DFT results

ωB97M-V//r2SCAN+rVV10 run on amorphous SiO2 with 4.1 OH per nm², HfCl4 adsorbed on a full inhibitor layer of CF3COOH (bound by CF3COOH + OH* → C2O2F3* + H2O; 3.4 per nm²), 1.45 nm² cell (remark: not checked against measurements; one patch of a glass that a learned potential made; the slab has a lower form) finished: ΔE_ads for the molecularly adsorbed state (negative = stable) = -0.79 eV